DFT results

Formula  System  Functional  Remark  Smallest Ti-Ni spacing around the Ti solute [Å]  Smallest Ti-Al spacing around the Ti solute [Å]  q<sub>Bader</sub> of the Ti solute [e]  Site volume of the Ti solute from Voronoi tessellation [Å3]
Ti at an Al site of the [-111] Σ7 (321) symmetric tilt grain boundary in NiAl with the CsCl structure  most stable site, one solute atom per 0.92 nm²  DFT (r2SCAN)  -  2.44  2.73  1.41  13.7
substitutional Ti_Al at the coincidence boundary between NiAl (110) and bcc Ta (110)  most stable site, one solute atom per 0.70 nm², matched at 2:3 surface cells, rotated by 0°, Ta strained by 0.1% and 0.1%  DFT (r2SCAN)  an idealized interface, with no sites tried inside the Ta  2.47  2.86  1.40  11.9